Calculated properties

We ran r2SCAN+rVV10 on triclinic TaAl2Dy4LiO12 [P-1, #2] and found that its G-modulus is 96 GPa and its modulus of elasticity is 243 GPa.
We ran r2SCAN+rVV10 on cubic SnIn5O8 [F-43m, #216] and found that its G-modulus is 25 GPa and its modulus of elasticity is 70 GPa.
We ran DFT-r2SCAN on Ni3CuZn4 [I4/mmm] and found that its G-modulus is 65 GPa and its modulus of elasticity is 172 GPa.
When hexagonal BeCaGe [P6_3/mmc, #194] is calculated with DFT-r2SCAN, the G-modulus is 53 GPa and the modulus of elasticity is 124 GPa.
When monoclinic TaAs4 [C2/c, #15] is calculated with r2SCAN+rVV10, the G-modulus is 44 GPa and the modulus of elasticity is 114 GPa.
We ran r2SCAN+rVV10 on CdSb2Se2S2 [R-3m] and found that its G-modulus is 22 GPa and its modulus of elasticity is 55 GPa.
When Li2SnS2 [P-3m1] is calculated with DFT-r2SCAN, the G-modulus is 29 GPa and the modulus of elasticity is 73 GPa.
When SrBe4ZrO7 [P63mc] is calculated with DFT-r2SCAN, the G-modulus is 116 GPa and the modulus of elasticity is 291 GPa.
We ran r2SCAN+rVV10 on CsAg3Hg2SnAs4Te2Se10 [P1] and found that its G-modulus is 9 GPa and its modulus of elasticity is 24 GPa.
We ran r2SCAN+rVV10 on AuMo3Te3 [P63/m] and found that its G-modulus is 20 GPa and its modulus of elasticity is 54 GPa.
We ran r2SCAN+rVV10 on orthorhombic Cd3Tl2Te4 [Pnma, #62] and found that its G-modulus is 11 GPa and its modulus of elasticity is 30 GPa.
When Ca9Sn3Si4O16I8 [P1] is calculated with r2SCAN+rVV10, the G-modulus is 15 GPa and the modulus of elasticity is 41 GPa.
We ran r2SCAN+rVV10 on GaIrSe3 [C2/m] and found that its G-modulus is 43 GPa and its modulus of elasticity is 112 GPa.
When RbSbF4 [Ama2] is calculated with DFT-r2SCAN, the G-modulus is 9 GPa and the modulus of elasticity is 23 GPa.
We ran r2SCAN+rVV10 on trigonal Sn6Ba5O15 [P-3m1, #164] and found that its G-modulus is 32 GPa and its modulus of elasticity is 85 GPa.
We ran DFT-r2SCAN on BPON2 [Cc] and found that its G-modulus is 151 GPa and its modulus of elasticity is 355 GPa.
When monoclinic BAs3O6 [P2_1, #4] is calculated with DFT-r2SCAN, the G-modulus is 9 GPa and the modulus of elasticity is 21 GPa.
When Cs3Mg3VW3O16 [R3c] is calculated with r2SCAN+U, the G-modulus is 14 GPa and the modulus of elasticity is 35 GPa.
We ran DFT-r2SCAN on tetragonal Be2SiSe4 [I-4, #82] and found that its G-modulus is 42 GPa and its modulus of elasticity is 103 GPa.
When hexagonal Sn3CoTc2Pa3 [P-62m, #189] is calculated with DFT-r2SCAN, the G-modulus is 49 GPa and the modulus of elasticity is 133 GPa.
We ran r2SCAN+rVV10 on Pb4Bi3 [I-43d] and found that its G-modulus is 11 GPa and its modulus of elasticity is 30 GPa.
When Li4C4Bi [R-3m] is calculated with DFT-r2SCAN, the G-modulus is 36 GPa and the modulus of elasticity is 92 GPa.
When 6H-GaN is calculated with DFT-r2SCAN, the G-modulus is 113 GPa and the modulus of elasticity is 285 GPa. In the lab, GaN (wurtzite, P63mc) shows a shear modulus of 121 GPa (single crystal, indentation) and a Young's modulus of 287 GPa.
When rhombohedral Nb2O3F3 [R-3m, #166] is calculated with r2SCAN+rVV10, the G-modulus is 56 GPa and the modulus of elasticity is 140 GPa.
We ran DFT-r2SCAN on trigonal BeNbZrB3 [P3m1, #156] and found that its G-modulus is 219 GPa and its modulus of elasticity is 502 GPa.
We ran DFT-r2SCAN on hexagonal TaKO2 [P6_3/mmc, #194] and found that its G-modulus is 104 GPa and its modulus of elasticity is 258 GPa.
We ran r2SCAN+rVV10 on rhombohedral As2Te2Se [R-3m, #166] and found that its G-modulus is 23 GPa and its modulus of elasticity is 57 GPa.
We ran DFT-r2SCAN on LiGaGe2As4 [I-42m] and found that its G-modulus is 33 GPa and its modulus of elasticity is 83 GPa.
We ran r2SCAN+rVV10 on orthorhombic MgP2 [Pna2_1, #33] and found that its G-modulus is 24 GPa and its modulus of elasticity is 63 GPa.
We ran DFT-r2SCAN on monoclinic Al22Mn3C14 [P2/c, #13] and found that its G-modulus is 99 GPa and its modulus of elasticity is 243 GPa.
We ran DFT-r2SCAN on orthorhombic NiLa3O [Pnma, #62] and found that its G-modulus is 24 GPa and its modulus of elasticity is 63 GPa.
We ran r2SCAN+rVV10 on BeSiS3 [C2221] and found that its G-modulus is 43 GPa and its modulus of elasticity is 105 GPa.